Computed values

When NaAg3I4 (space group P-43m) is calculated with GGA-PBEsol, the formation energy is -0.59 eV/atom.
When ZrPd6Ge3Si3 (space group P-6m2) is calculated with GGA-PBE, the formation energy is -0.38 eV/atom.